r²SCAN shifted to the HSE06 gap gives RuSbAs (Pmn21) a refractive index extrapolated to infinite wavelength of 4.35, an ε_∞ of 18.9, a 589 nm refractive index of 4.76, a birefringence in the long-wavelength limit of 0.702, a 589 nm birefringence of 0.623 and a direct absorption edge (α = 1 μm⁻¹) of 1.20 eV.
r²SCAN+U shifted to the HSE06 gap predicts that BaDy2CoO5 (Pnma) has a refractive index extrapolated to infinite wavelength of 2.02, an ε_∞ of 4.09, a 589 nm refractive index of 2.06, a birefringence in the long-wavelength limit of 0.036, a 589 nm birefringence of 0.041 and a reciprocal dispersive power of 35.
r²SCAN shifted to the HSE06 gap predicts that Rb2Zn2Si8O19 (C2) has a refractive index extrapolated to infinite wavelength of 1.56, an ε_∞ of 2.42, a 589 nm refractive index of 1.57, a birefringence in the long-wavelength limit of 0.009, a 589 nm birefringence of 0.009 and a reciprocal dispersive power of 77.
r²SCAN+U shifted to the HSE06 gap gives Sr7Mn4O12 (P21/c) a refractive index extrapolated to infinite wavelength of 2.06, an ε_∞ of 4.23, a 589 nm refractive index of 2.15, a birefringence in the long-wavelength limit of 0.071, a 589 nm birefringence of 0.094 and a reciprocal dispersive power of 13.
r²SCAN+U shifted to the HSE06 gap predicts that KNa2CeI6 (R3) has a refractive index extrapolated to infinite wavelength of 1.74, an ε_∞ of 3.02, a 589 nm refractive index of 1.77, a birefringence in the long-wavelength limit of 0.001, a 589 nm birefringence of 0.002 and a reciprocal dispersive power of 34.
r²SCAN+U shifted to the HSE06 gap predicts that Mn2(SO3)(OH)2 (Pnma) has a refractive index extrapolated to infinite wavelength of 1.75, an ε_∞ of 3.06, a 589 nm refractive index of 1.77, a birefringence in the long-wavelength limit of 0.043, a 589 nm birefringence of 0.043 and a reciprocal dispersive power of 44.
r²SCAN shifted to the HSE06 gap+SOC gives beta-BiF3 a refractive index extrapolated to infinite wavelength of 1.88, an ε_∞ of 3.54, a 589 nm refractive index of 1.92, a birefringence in the long-wavelength limit of 0.061, a 589 nm birefringence of 0.062 and a reciprocal dispersive power of 29. Experiment gives BiF3 (cubic, Fm-3m) a refractive index of 1.74 (at 589 nm).
r²SCAN shifted to the HSE06 gap predicts that Na3Bi2PuS6 (C2/m) has a refractive index extrapolated to infinite wavelength of 2.41, an ε_∞ of 5.82, a 589 nm refractive index of 2.52, a birefringence in the long-wavelength limit of 0.165, a 589 nm birefringence of 0.195 and a reciprocal dispersive power of 18.
r²SCAN shifted to the HSE06 gap gives Na6OSe2 (P-3m1) a refractive index extrapolated to infinite wavelength of 1.96, an ε_∞ of 3.86, a 589 nm refractive index of 2.09, a birefringence in the long-wavelength limit of 0.027, a 589 nm birefringence of 0.012 and a direct absorption edge (α = 1 μm⁻¹) of 2.57 eV.
r²SCAN shifted to the HSE06 gap gives Ba2ZnF6 (Cmce) a refractive index extrapolated to infinite wavelength of 1.56, an ε_∞ of 2.42, a 589 nm refractive index of 1.57, a birefringence in the long-wavelength limit of 0.001, a 589 nm birefringence of 0.001 and a reciprocal dispersive power of 93.
r²SCAN+U shifted to the HSE06 gap predicts that SrEuVO2Br2 (I4mm) has a refractive index extrapolated to infinite wavelength of 2.02, an ε_∞ of 4.07, a 589 nm refractive index of 2.10, a birefringence in the long-wavelength limit of 0.001, a 589 nm birefringence of 0.013 and a direct absorption edge (α = 1 μm⁻¹) of 2.59 eV.
r²SCAN+rVV10 shifted to the HSE06 gap predicts that C8H30N4O12P4 (P-1) has a refractive index extrapolated to infinite wavelength of 1.62, an ε_∞ of 2.63, a 589 nm refractive index of 1.64, a birefringence in the long-wavelength limit of 0.033, a 589 nm birefringence of 0.033 and a reciprocal dispersive power of 76.